{"compound": "Ba₃Pd₃Ga₈", "space_group": "Immm", "method": "DFT-r2SCAN", "closest Pd–Ga contact distance [Å]": 2.51, "closest Ba–Pd contact distance [Å]": 3.22, "closest Ba–Ga contact distance [Å]": 3.37}
{"compound": "MgZr₂Pd₉", "space_group": "P4/mmm", "method": "DFT-r2SCAN", "closest Zr–Pd contact distance [Å]": 2.76, "smallest palladium–palladium separation d_min [Å]": 2.80, "closest Mg–Pd contact distance [Å]": 2.81}
{"compound": "CsMn2PuCl8", "space_group": "R-3", "method": "r²SCAN+U", "closest Mn–Cl contact distance [Å]": 2.29, "closest Pu–Cl contact distance [Å]": 2.74, "closest Cs–Cl contact distance [Å]": 3.82}
{"compound": "C₁₅H₁₅FN₂OS", "space_group": "Cc", "method": "r²SCAN+rVV10", "closest H–N contact distance [Å]": 1.01, "closest C–H contact distance [Å]": 1.08, "closest C–O contact distance [Å]": 1.25, "closest C–N contact distance [Å]": 1.34, "smallest carbon–carbon separation d_min [Å]": 1.36, "closest C–F contact distance [Å]": 1.36}
{"compound": "Ti₄CrMn₅", "space_group": "P4/mmm", "method": "DFT-r2SCAN", "closest Ti–Mn contact distance [Å]": 2.59, "closest Cr–Mn contact distance [Å]": 2.60}
{"compound": "Mn₃C₂", "space_group": "R3̄c", "method": "DFT-r2SCAN", "closest Mn–C contact distance [Å]": 1.95}
{"compound": "Mg₃WPt₁₂", "space_group": "P4/mmm", "method": "DFT-r2SCAN", "closest Mg–Pt contact distance [Å]": 2.74, "smallest platinum–platinum separation d_min [Å]": 2.74, "closest W–Pt contact distance [Å]": 2.74}
{"compound": "K₂Ag₂HgCl₆", "space_group": "C2/m", "method": "r²SCAN+rVV10", "closest Hg–Cl contact distance [Å]": 2.44, "closest Ag–Cl contact distance [Å]": 2.59, "closest K–Cl contact distance [Å]": 3.05}
{"compound": "MgMo₄Rh₅", "space_group": "P4/mmm", "method": "DFT-r2SCAN", "closest Mo–Rh contact distance [Å]": 2.66, "closest Mg–Rh contact distance [Å]": 2.74}
{"compound": "ScZrPt2", "space_group": "Amm2", "method": "DFT-r2SCAN", "closest Sc–Pt contact distance [Å]": 2.72, "closest Zr–Pt contact distance [Å]": 2.72}
{"compound": "AgSe₂Cl", "space_group": "P2₁/c", "method": "r²SCAN+rVV10", "smallest selenium–selenium separation d_min [Å]": 2.31, "closest Ag–Cl contact distance [Å]": 2.54}
{"compound": "Mg₃Sb", "space_group": "Pm3̄m", "method": "DFT-r2SCAN", "smallest magnesium–magnesium separation d_min [Å]": 3.16, "closest Mg–Sb contact distance [Å]": 3.16}
{"compound": "Rb₂TaNiS₄", "space_group": "Fddd", "method": "r²SCAN+rVV10", "closest Ta–S contact distance [Å]": 2.28, "closest Ni–S contact distance [Å]": 2.29, "closest Rb–S contact distance [Å]": 3.46}
{"compound": "C₈H₅ClN₂O₂", "space_group": "P2₁/c", "method": "r²SCAN+rVV10", "closest H–O contact distance [Å]": 1.00, "closest H–N contact distance [Å]": 1.03, "closest C–H contact distance [Å]": 1.08, "closest C–O contact distance [Å]": 1.24, "closest C–N contact distance [Å]": 1.29, "smallest carbon–carbon separation d_min [Å]": 1.38}
{"compound": "LaNpN₃", "space_group": "Imma", "method": "DFT-r2SCAN", "closest Np–N contact distance [Å]": 2.15, "closest La–N contact distance [Å]": 2.50}
{"compound": "PdPtSe₂", "space_group": "P4̄m2", "method": "DFT-r2SCAN", "closest Pt–Se contact distance [Å]": 2.44, "closest Pd–Se contact distance [Å]": 2.45}